{"compound": "Si3N4/Al0.25Ga0.75N structure with polar interfaces", "system": "Ga atom (bonded to 3 N at 1.95 to 2.07 Å and 1 Si at 2.40 Å; 1.8 Å from the defect's centre; 0.6 Å into the Al0.25Ga0.75N from the interface at the metal face (0001) of Al0.25Ga0.75N) at an N vacancy (charge -1; 1.2 Å into the amorphous Si3N4 from the interface at the metal face (0001) of Al0.25Ga0.75N) in a stack", "method": "r²SCAN ΔSCF on HSE06 geometries", "remark": "atoms' shifts narrowly missed their lab check; one small model of the interface", "E_B(Ga 2p) − ⟨E_B⟩(Ga 2p inside defect-free Al0.25Ga0.75N) [eV]": -0.71}
{"compound": "Ru(10-10) + 9.8 O nm⁻² (terrace)", "system": "etch step *RuO + *O → RuO2(g) (the Ru is an adatom, and takes O from the terrace), 0.92 nm² cell", "method": "r²SCAN+rVV10", "remark": "another form of the site takes a further ligand with no barrier; r2SCAN+rVV10's magnetism here may be an artefact", "ZPE correction to E_a [eV]": -0.03}
{"compound": "amorphous mixed oxide of indium, gallium and zinc in the atomic proportions 2:3:1", "system": "O atom (bonded to 3 Ga; 3.94 Å from the defect) at interstitial H (charge -1; as H on metal; nearest metals In at 1.9 Å, In at 2.0 Å, Ga at 2.7 Å, In at 3.1 Å and Zn at 3.2 Å)", "method": "r²SCAN", "remark": "not checked against measurements; a learned potential made the glass; usually not the lowest form at this charge; includes a lasting rearrangement of the glass; without the cell's charged background, about 0.2 eV higher per unit of positive charge; with the core hole its sign may differ", "initial-state oxygen 1s core-electron binding energy minus its mean value in the film without defects [eV]": 0.33, "initial-state O 1s core-level shift (CLS) from the same atom's binding energy in the pristine structure [eV]": -0.21}
{"compound": "α-Al2O3 (0001) (hydroxylated, bridging OH: 15.3 nm⁻²)", "system": "surface Al atom (bonded to 5 O; 1.4 Å below the adsorbate-free surface's top heavy atom; one of 2 alike) beside reacted TaBr5 (turned into Br5HOTa (with OH from the slab, with no bond to the surface)), coverage 0.73 per nm²", "method": "r²SCAN on r²SCAN+rVV10 geometries", "remark": "other products may be lower", "ground-state Bader charge of Al [e]": 2.50, "q_Bader(Al) with the core hole (hole charge included) [e]": 2.96, "difference between the highest and lowest initial-state Al 2p3/2 shifts of like atoms [eV]": 0.07}
{"compound": "Si2V", "space_group": "P6222, #180", "system": "random distribution of silicon vacancies, 12.2 per 100 lattice sites, or 18% of the Si sites, begun with parallel moments, atoms at rest, averaged over directions", "method": "PBEsol + Kubo-Greenwood", "remark": "the host has few or slow carriers, so it may be off severalfold; the lattice partly rebuilt itself on relaxing; a cell changed shape, which a film might not allow", "spin-up residual resistivity (spin parallel to the initial moments) [micro-ohm cm]": 410, "residual resistivity ρ_↓ of the spin channel antiparallel to the initial magnetic moments [micro-ohm cm]": 410}
{"compound": "the aqueous conversion of [Co(C2H8N2)3]²⁺ (octahedral, quartet, ligand bound by 6 amine N) to [Co(C2H8N2)3]²⁺ (octahedral, doublet, ligand bound by 6 amine N)", "system": "ligand, in any protonation state: ethylenediamine", "method": "ωB97M-V/SMD//B3LYP-D4 with 12 explicit outer waters and a learned potential's vibrations", "remark": "not checked against measurements; unsure by about 10 kJ/mol", "ΔG°(25 °C) [kJ mol⁻¹]": 11.0}
{"compound": "ZrO2 (polar orthorhombic, No. 29) doped with Nb on 6.25% of cation sites and N on 3.12% of anion sites", "system": "stress-free, one quasi-random Zr30Nb2O62N2 cell, uniform polarization reversal with the polar and spacer layers swapping roles", "method": "r²SCAN", "remark": "not checked against measurements; another path to the same state is lower", "polarization switching barrier [meV per formula unit]": 66.4}
{"compound": "bare Si0.5Ge0.5(100), with buckled dimers (p(2×2))", "system": "one impact of a neutral 50 eV Ar atom, incident at 30° from the normal, on a line that passes 1.60 Å from Ge 1.5 Å below the top and 0.75 Å from Ge 2.9 Å below the top, slab at 0 K, depths below the host's highest atom, negative above it", "method": "r²SCAN molecular dynamics", "remark": "one trajectory, not a mean", "distance from the projectile to the nearest atom at 0.8 fs [Å]": 3.80, "distance from the projectile to the nearest atom at 5 fs [Å]": 3.39, "distance from the projectile to the nearest atom at 9.2 fs [Å]": 3.07, "distance from the projectile to the nearest atom at 13.4 fs [Å]": 2.70, "distance from the projectile to the nearest atom at 17.7 fs [Å]": 2.22, "distance from the projectile to the nearest atom at 22 fs [Å]": 1.88}
{"compound": "Si-terminated hexagonal MoSi2(10-11) surface with one Si atom 4.5 Å below it replaced by Hf", "method": "BEEF-vdW on rescaled rev-vdW-DF2 geometries", "remark": "the same calculation in rev-vdW-DF2 missed its lab check on pure metals", "E_f(Hf_Si) with respect to solid Hf and Si [eV]": 1.46}
{"compound": "amorphous mixed oxide of indium, gallium and zinc in the atomic proportions 1:2:1", "system": "Ga atom (bonded to 4 O; 3.66 Å from the defect) at an O vacancy (charge 0; the missing O was bonded to 1 In, 1 Ga and 1 Zn; nearest metals In at 1.3 Å, Ga at 1.7 Å, Zn at 3.2 Å, In at 3.4 Å and Zn at 3.5 Å)", "method": "LAK on r²SCAN geometries", "remark": "such values missed their lab check; a learned potential made the glass; includes a lasting rearrangement of the glass", "⁷¹Ga QCC (C_Q) [MHz]": 14.3}
{"compound": "atomic Cu adsorbed on Al/Cu-terminated θ-CuAl2(101)", "method": "RPBE//rev-vdW-DF2", "remark": "the same calculation in rev-vdW-DF2 missed its lab check", "formation energy with respect to Cu(s) [eV]": -0.13}
{"compound": "zinc-blende ZnS(110) with 1 ML of H2S (one per surface Zn), one-third dissociated into SH and H", "system": "band of the S-H stretch of hydrogen-bonded SH2 bonded to Zn (the higher in wavenumber of 2 such; one mode per cell), 1.2 nm² cell", "method": "r²SCAN+rVV10", "remark": "not checked against measurements", "IR intensity per cell with the field normal to the surface [km/mol]": 36}
{"compound": "HfZrO4", "space_group": "Pc", "system": "Sc on Hf's site next to interstitial H, net spin 1 μB at charge +1 and 0 μB at charge 0, in a metastable form at charge +1", "method": "HISS", "remark": "such values missed their lab check", "full width at half maximum of the emission band at 0 K for electron capture at charge +1 [eV]": 0.59}
{"compound": "H2PO4⁻-mediated Si–N bond breaking in the Si(NHSiH3)2(NH2)-NH2 cluster model of silicon nitride in water", "system": "3 further explicit waters, etchant at 1 mol/L, an alternative to the lowest path found, associative path", "method": "r²SCAN-D4/SMD//B3LYP-D4", "remark": "this method missed its lab check; ωB97M-V's Si-N barriers are far below those from measured etch rates", "maximum Gibbs energy rise from the reactants or any minimum to a later transition state at 25 °C [kJ mol⁻¹]": 29.3}
{"compound": "wurtzite AlN", "space_group": "P63mc", "system": "Zr on Al's site next to interstitial N, charge -2, atom: Al with 5 N at 1.94 to 2.01 Å, 1.9 Å from the defect", "method": "PBEsol ΔSCF on r²SCAN geometries", "remark": "such values missed their lab check, which had only other elements", "Al 2p core-level shift (CLS) referenced to the ideal bulk crystal [eV]": -1.24}
{"compound": "2H-Se2W", "system": "V_Se–O_Se, 2H polytype, at the measured lattice, charge -1, Cs but nearly C3v symmetry, local vibrational mode: the highest of 3", "method": "r²SCAN", "ν_harm [cm-1]": 565, "harmonic wavenumber after ¹⁶O → ¹⁸O isotopic substitution of the defect's oxygen [cm-1]": 535}